added carbon atom in amorphous TiSi, average over simulation cells, zero-point energy not included by r²SCAN (remark: not checked against measurements; for H in metallic glasses such barriers are mostly above the measured ones; a learned potential made the glass) => activation energy of permeation (per atom, from diamond) 1.50 eV, activation energy of diffusion 2.27 eV
an extra Cl atom in amorphous Ta36Si14N50, mean over cells, without zero-point energy by r²SCAN (remark: not checked against measurements; leaves out a cell with no converged saddle; for H in metallic glasses such barriers are mostly above the measured ones; a learned potential made the glass) => activation energy of permeation (per atom, from Cl2 gas) 3.84 eV
an extra H atom in amorphous W2N, in one cell, at the highest saddle of the easiest endless path, with nearby atoms W 1.88, W 1.91, W 2.01, W 2.36 Å away, without zero-point energy by RPBE on rescaled r2SCAN geometries (remark: not checked against measurements; for H in metallic glasses such barriers are mostly above the measured ones; a learned potential made the glass) => activation energy of permeation (per atom, from H2 gas) 0.73 eV
added hydrogen atom in amorphous Pd80Si20, average over simulation cells, zero-point energy not included by PBEsol on rescaled r2SCAN geometries (remark: the same calculation in r2SCAN missed its lab check on diffusion barriers; for H in metallic glasses such barriers are mostly above the measured ones; a learned potential made the glass) => activation energy of permeation (per atom, from H2 gas) 0.06 eV, activation energy of diffusion 0.40 eV
added oxygen atom in amorphous W4N, average over simulation cells, zero-point energy not included by r²SCAN (remark: not checked against measurements; for H in metallic glasses such barriers are mostly above the measured ones; a learned potential made the glass) => activation energy of permeation (per atom, from triplet O2 gas) -0.62 eV
an extra O atom in amorphous Ru50Ta50, in one cell, at the highest saddle of the easiest endless path, with nearby atoms Ta 2.00, Ta 2.00, Ta 2.02 Å away, without zero-point energy by r²SCAN (remark: not checked against measurements; for H in metallic glasses such barriers are mostly above the measured ones; a learned potential made the glass) => activation energy of permeation (per atom, from triplet O2 gas) -1.93 eV, activation energy of diffusion 1.51 eV
an extra B atom in amorphous Ta2N, in one cell, at the highest saddle of the easiest endless path, with nearby atoms N 2.13, Ta 2.15, Ta 2.19, Ta 2.26, Ta 2.31, Ta 2.63 Å away, without zero-point energy by r²SCAN (remark: not checked against measurements; for H in metallic glasses such barriers are mostly above the measured ones; a learned potential made the glass) => activation energy of permeation (per atom, from α-rhombohedral B) 1.91 eV, activation energy of diffusion 3.52 eV
an extra N atom in amorphous TiSi, in one cell, at the highest saddle of the easiest endless path, with nearby atoms Ti 1.93, Si 1.95, Si 2.01, Ti 2.02, Ti 2.04 Å away, without zero-point energy by RPBE on rescaled r2SCAN geometries (remark: not checked against measurements; for H in metallic glasses such barriers are mostly above the measured ones; a learned potential made the glass) => activation energy of permeation (per atom, from N2 gas) 0.50 eV
added oxygen atom in amorphous Ta75Si25, average over simulation cells, zero-point energy not included by PBEsol on rescaled r2SCAN geometries (remark: not checked against measurements; for H in metallic glasses such barriers are mostly above the measured ones; a learned potential made the glass) => activation energy of permeation (per atom, from triplet O2 gas) -2.07 eV
added hydrogen atom in amorphous Ta50N32O18, in one cell, at the highest saddle of the easiest endless path, with nearby atoms Ta 1.83, Ta 1.84, Ta 1.89, O 2.10 Å away, without zero-point energy by RPBE on rescaled r2SCAN geometries (remark: not checked against measurements; for H in metallic glasses such barriers are mostly above the measured ones; a learned potential made the glass) => activation energy of permeation (per atom, from H2 gas) 0.85 eV, activation energy of diffusion 1.05 eV
an extra H atom in amorphous WN, in one cell, at the highest saddle of the easiest endless path, with nearby atoms N 1.27, N 1.33, W 2.01, W 2.25, W 2.52 Å away, without zero-point energy by RPBE on rescaled r2SCAN geometries (remark: not checked against measurements; for H in metallic glasses such barriers are mostly above the measured ones; a learned potential made the glass) => activation energy of permeation (per atom, from H2 gas) 1.38 eV, activation energy of diffusion 1.51 eV
an extra O atom in amorphous TiN, mean over cells, without zero-point energy by r²SCAN (remark: not checked against measurements; leaves out a cell with no converged saddle; for H in metallic glasses such barriers are mostly above the measured ones; a learned potential made the glass) => activation energy of permeation (per atom, from triplet O2 gas) -1.64 eV
added hydrogen atom in amorphous Ti35Si22N43, in one cell, at the highest saddle of the easiest endless path, with nearby atoms N 1.41, Ti 1.82, Ti 2.19 Å away, without zero-point energy by r²SCAN (remark: not checked against measurements; for H in metallic glasses such barriers are mostly above the measured ones; a learned potential made the glass) => activation energy of permeation (per atom, from H2 gas) 1.13 eV, activation energy of diffusion 1.71 eV
added oxygen atom in amorphous WN, in one cell, at the highest saddle of the easiest endless path, with nearby atoms W 2.02, W 2.10, W 2.16, W 2.28 Å away, without zero-point energy by RPBE on rescaled r2SCAN geometries (remark: not checked against measurements; one hop may have a higher saddle; an unconverged hop may be higher; for H in metallic glasses such barriers are mostly above the measured ones; a learned potential made the glass) => activation energy of permeation (per atom, from triplet O2 gas) 0.30 eV, activation energy of diffusion 2.03 eV
added hydrogen atom in amorphous Mo2C, in one simulation cell, at the highest saddle point of the most favorable long-range diffusion path, 1.78, 1.87 and 1.89 Å from neighboring Mo atoms, excluding zero-point energy by PBEsol on rescaled r2SCAN geometries (remark: not checked against measurements; for H in metallic glasses such barriers are mostly above the measured ones; a learned potential made the glass) => activation energy of permeation (per atom, from H2 gas) 0.34 eV, activation energy of diffusion 0.56 eV
added oxygen atom in amorphous Ta50N32O18, in one simulation cell, at the highest saddle point of the most favorable long-range diffusion path, 1.94, 2.01 and 2.10 Å from neighboring Ta atoms, excluding zero-point energy by r²SCAN (remark: not checked against measurements; exchange with the host's own atoms wasn't searched, and may be easier; for H in metallic glasses such barriers are mostly above the measured ones; a learned potential made the glass) => activation energy of permeation (per atom, from triplet O2 gas) -1.46 eV, activation energy of diffusion 2.55 eV
added oxygen atom in amorphous Ti35Si22N43, in one cell, at the highest saddle of the easiest endless path, with nearby atoms Si 1.70, Ti 1.98, Ti 2.09 Å away, without zero-point energy by RPBE on rescaled r2SCAN geometries (remark: not checked against measurements; for H in metallic glasses such barriers are mostly above the measured ones; a learned potential made the glass) => activation energy of permeation (per atom, from triplet O2 gas) -1.87 eV
an extra H atom in amorphous Ru50Ta50, in one cell, at the highest saddle of the easiest endless path, with nearby atoms Ru 1.74, Ta 1.88, Ta 1.90 Å away, without zero-point energy by PBEsol on rescaled r2SCAN geometries (remark: the same calculation in r2SCAN missed its lab check on diffusion barriers; for H in metallic glasses such barriers are mostly above the measured ones; a learned potential made the glass) => activation energy of permeation (per atom, from H2 gas) -0.01 eV, activation energy of diffusion 0.57 eV
added hydrogen atom in amorphous Ta4N5, average over simulation cells, zero-point energy not included by r²SCAN (remark: not checked against measurements; for H in metallic glasses such barriers are mostly above the measured ones; a learned potential made the glass) => activation energy of permeation (per atom, from H2 gas) 1.49 eV, activation energy of diffusion 1.84 eV
an extra C atom in amorphous Ta4N5, mean over cells, without zero-point energy by RPBE on rescaled r2SCAN geometries (remark: not checked against measurements; for H in metallic glasses such barriers are mostly above the measured ones; a learned potential made the glass) => activation energy of permeation (per atom, from diamond) 3.29 eV
an extra O atom in amorphous W36Si14N50, in one cell, at the highest saddle of the easiest endless path, with nearby atoms Si 1.80, W 2.03, W 2.13 Å away, without zero-point energy by RPBE on rescaled r2SCAN geometries (remark: not checked against measurements; for H in metallic glasses such barriers are mostly above the measured ones; a learned potential made the glass) => activation energy of permeation (per atom, from triplet O2 gas) -0.14 eV, activation energy of diffusion 3.35 eV
added nitrogen atom in amorphous Ta2N, average over simulation cells, zero-point energy not included by RPBE on rescaled r2SCAN geometries (remark: not checked against measurements; exchange with the host's own atoms wasn't searched, and may be easier; for H in metallic glasses such barriers are mostly above the measured ones; a learned potential made the glass) => activation energy of permeation (per atom, from N2 gas) 0.12 eV, activation energy of diffusion 1.88 eV
added oxygen atom in amorphous Ti42Si8N50, average over simulation cells, zero-point energy not included by PBEsol on rescaled r2SCAN geometries (remark: not checked against measurements; a saddle's energy may be too low, if the glass itself settled; for H in metallic glasses such barriers are mostly above the measured ones; a learned potential made the glass) => activation energy of permeation (per atom, from triplet O2 gas) -2.02 eV, activation energy of diffusion 2.38 eV
added fluorine atom in amorphous TaN, average over simulation cells, zero-point energy not included by RPBE on rescaled r2SCAN geometries (remark: not checked against measurements; an unconverged hop may be higher; leaves out a cell with no converged saddle; for H in metallic glasses such barriers are mostly above the measured ones; a learned potential made the glass) => activation energy of permeation (per atom, from F2 gas) -0.45 eV, activation energy of diffusion 2.69 eV